Simulation summary

[SG4] CaO₃SSr₃ (Pm3̄m) (remark: doubtful: the cell and its end members may not have kept one structure): mixing energy relative to Sr₃CaO₄ and Sr₃CaS₄ in the Pm3̄m structure = 256.1 meV per atom
[PBEsol] ordered Sr₁.₅Ca₀.₅SO (P4/mmm) (remark: doubtful: the cell and its end members may not have kept one structure): mixing energy relative to Sr₃CaO₄ and Sr₃CaS₄ in the Pm3̄m structure = 266.3 meV per atom